formula	symmetry	case	theory	electronic DOS in a window of about ±0.4 eV centered on the Fermi energy [states/eV per atom]	strain energy per atom [meV per atom]	mean biaxial stress (tension positive) [GPa]
triclinic Pd6CuAuIn2	P-1	-0.8% biaxial strain parallel to (001)	GGA-PBEsol	0.423	1.852	-2.467